Computed values

With DFT (PBEsol), we obtain for MgCNi3 in R-3m, No. 166 (remark: doubtful) a density of states within about 0.4 eV of the Fermi level of 0.685 states/eV per atom. Calculations on Sb on the S site (Sb_S) in PtSTe in P3m1, No. 156 (11.1% Sb-doped) with PBE+D3(BJ) (remark: doubtful) yield a density of states within about 0.4 eV of the Fermi level of 0.284 states/eV per atom. With optB88-vdW, we obtain for a neutral Ti vacancy (V_Ti) in TaNb2TiSi4 in Pmm2, No. 25 (32 atoms per supercell) a density of states within about 0.4 eV of the Fermi level of 0.492 states/eV per atom. Calculations on AuAg2Pt3 in P4/mmm, No. 123 with SCAN (remark: doubtful) yield a density of states within about 0.4 eV of the Fermi level of 0.694 states/eV per atom.